DFT results

| Compound | Space group | Case | Theory | Remark | Result |
|---|---|---|---|---|---|
| Hf3InN | Cmcm | - | PET-OMAD-S (machine-learned potential) | - | E$_{form}$ -1.0 eV atom⁻¹ |
| orthorhombic Ga$_{3}$AlPBi$_{3}$ | Amm2 | - | HSE06 | - | E$_{form}$ -0.1 eV atom⁻¹ |
| Mg2ScAg | P4mm | on the lattice of Mg2ScCu | LDA | - | electronic density of states near the Fermi level (within about 0.2 eV) 0.640 states/eV per atom; average Fermi velocity 5.032 10⁵ m/s |
| MgS | P42/mnm | - | PBEsol | - | C11 49.47 GPa; C12 51.67 GPa; C13 48.78 GPa; C33 94.79 GPa; C44 15.61 GPa |
| tetragonal MgZrCd | P4/nmm | - | r2SCAN | - | electronic density of states near the Fermi level (within about 0.2 eV) 0.554 states/eV per atom; orientationally averaged unscreened plasma frequency 4.289 eV; free-carrier plasma energy in the ab plane 4.820 eV; ω$_{p}$ ∥ c 2.951 eV; ρ$_{0λ}$ averaged over transport directions 15.65 10⁻¹⁶ Ω m²; ρλ perpendicular to the c-axis 12.66 10⁻¹⁶ Ω m² |
| rhombohedral In$_{4}$AlAs$_{3}$Sb$_{2}$ | R3m | -1.5% (0001) biaxial strain | AM05 | - | electronic density of states near the Fermi level (within about 0.2 eV) 0.039 states/eV per atom |
| CdZnSeTe | P3m1 | - | r2SCAN | - | lowest Γ-point phonon frequency excluding acoustic modes (imaginary reported as negative) 24.24 cm⁻¹ |
| monoclinic Mg$_{3}$Hg$_{3}$Se$_{2}$S$_{4}$ | Cm | - | PET-MAD-S 1.6 (machine-learned potential) | - | E$_{form}$ -0.9 eV atom⁻¹ |
| orthorhombic ScInSnAl | Pmmm | - | TM | doubtful | average Fermi velocity 6.033 10⁵ m/s |
| Na2MoBr6 | R-3 | -4.5% uniaxial strain along [11-20] | HSE06 | - | net magnetic moment μ 0.2 μ_B/atom |
| cubic SrCaAuSb | F-43m | +1.5% [100] uniaxial strain, lateral dimensions fixed | PET-OMAD-S (machine-learned potential) | - | lowest Γ-point phonon frequency excluding acoustic modes (imaginary reported as negative) 38.17 cm⁻¹ |
| monoclinic BaSr$_{3}$Mg$_{2}$As$_{4}$ | Cm | - | PBEsol | - | hole conductivity effective mass (directional harmonic mean) 0.377 m_0; Γ-point frequency of the computational cell's topmost phonon branch 275.0 cm⁻¹; alloy formation enthalpy from the Cmc21 parent compounds Ba$_{2}$MgAs$_{2}$ and Sr$_{2}$MgAs$_{2}$ 14.80 meV/atom |